Q: What does rMS-RPBEl give for intermetallic Y2CuZn (P4/mmm)?
A: The density of states within about 0.2 eV of the Fermi level is 0.780 states/eV per atom and the mean Fermi velocity is 3.744 10⁵ m/s.

Task: estimate the HISS+SOC result for rutile-type IrO2.
Answer: density of states within about 0.2 eV of the Fermi level 0.168 states/eV per atom